Calculated properties

At the r2SCAN+rVV10 level, K<sub>3</sub>Mg<sub>2</sub>CdCl<sub>9</sub> (P-3m1) shows a first-neighbor distance r(Mg–Cl) of 2.47 Å, a first-neighbor distance r(Cd–Cl) of 2.58 Å and a first-neighbor distance r(K–Cl) of 3.53 Å. According to DFT (r2SCAN), Na2ZnGeO4 (Pc) has an EFG V<sub>zz</sub> (Zn) of 0.97 ×10²¹ V/m², a Zn-site field-gradient asymmetry parameter of 0.66, a modulus of the zinc nuclear quadrupole coupling e²Qq/h of 2.87 MHz, a highest zero-field quadrupole resonance frequency of the Zn nuclei of 0.803 MHz, an EFG V<sub>zz</sub> (Ge) of -0.76 ×10²¹ V/m² and a Ge-site field-gradient asymmetry parameter of 0.38. At the r2SCAN+rVV10 level, tachyhydrite (CaMg<sub>2</sub>Cl<sub>6</sub>·12H<sub>2</sub>O) shows an E<sub>hull</sub> of 5 meV per atom, a cohesive energy per atom of 3.69 eV per atom and a density of 1.74 g cm⁻³. In experiments on it, the density is 1.667 g/cm³ (tachyhydrite, specific gravity). At the DFT (r2SCAN) level, the rubidium potassium manganese hydride RbK2MnH6 (Fm-3m) shows a m<sub>e</sub>* of 1.50 m₀. At the DFT (r2SCAN) level, LaMg<sub>4</sub>Cu (P-62m) shows a La 5d electron count per atom (filled states) of 3.1, a centre of gravity of the occupied La 5d states with respect to the Fermi energy of -1.23 eV, a La 4f electron count per atom (filled states) of 0.1, a centre of gravity of the occupied La 4f states with respect to the Fermi energy of -1.04 eV, a Cu 3d electron count per atom (filled states) of 9.8 and a centre of gravity of the occupied Cu 3d states with respect to the Fermi energy of -2.97 eV. According to DFT (r2SCAN), ordered Ta<sub>0.5</sub>Nb<sub>0.5</sub> (P2<sub>1</sub>/m) has an incompressibility of 189 GPa. At the DFT (r2SCAN) level, Ti<sub>5</sub>WC<sub>5</sub> (C2/m) shows a Ti 3d contribution to N(E<sub>F</sub>) in states per eV per Ti atom of 0.68, a W 5d contribution to N(E<sub>F</sub>) in states per eV per W atom of 0.31 and a C 2p contribution to N(E<sub>F</sub>) in states per eV per C atom of 0.12. According to r2SCAN+U, Sr<sub>4</sub>Cu<sub>6</sub>F<sub>19</sub> (I23) has a magnetization of 0.16 T and a spin polarization ratio at the Fermi level of -100 %. According to r2SCAN+U, TlAgPuCl<sub>6</sub> (P-31c) has a volume per atom of 32.2 Å^3/atom. According to r2SCAN+rVV10, Ba<sub>3</sub>Pd<sub>2</sub>As<sub>4</sub> (C2/m) has a first-neighbor distance r(Pd–As) of 2.45 Å, a first-neighbor distance r(Ba–Pd) of 3.38 Å and a first-neighbor distance r(Ba–As) of 3.39 Å. At the DFT (r2SCAN) level, Rh<sub>4</sub>ZnSi<sub>2</sub> (P4/mmm) shows a Rh 4d electron count per atom (filled states) of 8.5, a centre of gravity of the occupied Rh 4d states with respect to the Fermi energy of -2.80 eV, a Zn 3d electron count per atom (filled states) of 9.9, a centre of gravity of the occupied Zn 3d states with respect to the Fermi energy of -7.58 eV, a Si 3p electron count per atom (filled states) of 2.7 and a centre of gravity of the occupied Si 3p states with respect to the Fermi energy of -4.49 eV. At the DFT (r2SCAN) level, Ca2PuO4 (Pbam) shows a m<sub>e</sub>* of 15.00 m₀. At the DFT (r2SCAN) level, BaAl<sub>2</sub>GeSi (P3m1) shows an elastic constant C<sub>11</sub> of 122 GPa, an elastic constant C<sub>12</sub> of 29.2 GPa, an elastic constant C<sub>13</sub> of 27.2 GPa, an elastic constant C<sub>33</sub> of 118 GPa, an elastic constant C<sub>44</sub> of 32.9 GPa and an elastic constant C<sub>14</sub> of 11.8 GPa. At the DFT (r2SCAN) level, Ca<sub>2</sub>Ag<sub>4</sub>In<sub>3</sub> (P-3m1) shows an Im ε<sub>inter</sub> at ħω = 0.5 eV of 81, an Im ε<sub>inter</sub> at ħω = 0.75 eV of 48, an Im ε<sub>inter</sub> at ħω = 1 eV of 46, an Im ε<sub>inter</sub> at ħω = 1.25 eV of 39, an Im ε<sub>inter</sub> at ħω = 1.5 eV of 31 and an Im ε<sub>inter</sub> at ħω = 2 eV of 15. According to r2SCAN+rVV10, Rb<sub>2</sub>HfIBr<sub>5</sub> (I4mm) has an energy spacing of the two uppermost valence bands of 0.00 eV. According to DFT (r2SCAN), YZrSi (P4/nmm) has a volume per atom of 22.9 Å^3/atom. At the DFT (r2SCAN) level, Ca2MgWO6 (C2/m) shows a hole effective mass along the c axis of 1.5 m₀, a hole effective mass along the b axis of 1.6 m₀ and a hole effective mass perpendicular to the bc plane of 14 m₀. At the DFT (r2SCAN) level, Fe<sub>5</sub>Co<sub>6</sub>Ir (Cmmm) shows a calculated band-gap energy of 0.00 eV. According to r2SCAN shifted to the HSE06 gap, TlV3O6(SeO3)2 (P63) has an index of refraction at 589 nm for light polarized perpendicular to the c-axis of 2.35 and a refractive index n<sub>c</sub> at 589 nm of 2.05. According to r2SCAN+U shifted to the HSE06 gap, MnSnF<sub>6</sub> (R-3) has a long-wavelength index of refraction of 1.47, a high-frequency dielectric constant ε<sub>∞</sub> of 2.15, an index of refraction n for 589 nm light of 1.48, a birefringence in the long-wavelength limit of 0.007, a birefringence Δn at 589 nm of 0.008 and a ν<sub>d</sub> of 52. At the DFT (r2SCAN) level, Mg<sub>9</sub>Si<sub>5</sub> (R-3c) shows a bare plasma frequency ω<sub>pl</sub> of 0.77 eV, a root mean square (RMS) electron velocity on the Fermi surface of 3.21 ×10⁵ m/s, a bulk resistivity × electron mean free path of 295 ×10⁻¹⁶ Ω m², a minimum plasma energy ħω_p of 0.51 eV, a highest plasma frequency ω<sub>p</sub> in any direction of 1.11 eV and a ρλ product along the best axis of 161 ×10⁻¹⁶ Ω m². According to r2SCAN+rVV10, La6SbAs3S2 (C2/m) has a S 3p contribution to N(E<sub>F</sub>) in states per eV per S atom of 0.044. At the DFT (r2SCAN) level, K<sub>2</sub>NaCa<sub>2</sub>TiSi<sub>7</sub>O<sub>19</sub>(OH) (P-1) shows an elastic constant C<sub>44</sub> of 28.8 GPa, an elastic constant C<sub>55</sub> of 36.8 GPa, an elastic constant C<sub>66</sub> of 38.2 GPa, an elastic constant C<sub>14</sub> of -7.1 GPa, an elastic constant C<sub>15</sub> of 5.6 GPa and an elastic constant C<sub>16</sub> of -1.9 GPa. According to DFT (r2SCAN), YAgMo2O8 (C2/m) has an incompressibility of 109 GPa.